Simulation summary

CaAlAsO (space group P63mc), (11-20) surface, 5.8 Å film by DFT (LDA) → calculated E_gap 1.63 eV
GeSiC3 (space group Cm) by GFN1-xTB (tight binding) → density of states N(E) averaged over approximately EF ± 0.4 eV 0.075 states/eV per atom
AlIn2N2Sb (space group Cm) by hybrid DFT (HSE06) → atomic volume 18.5 Å3/atom
trigonal SnGe₁₁ (space group P31m), Sb_Ge center (site 3 of 5), 1 of 66 replaced by hybrid DFT (HSE06) (remark: doubtful) → ΔE_sub 0.60 eV